Simulation summary

We ran rVV10 on Ca2Al2Se5 (P-3m1) (+1.5% biaxial strain in the (0001) plane, other dimensions held) and found that its calculated smallest direct gap is 0.433 eV.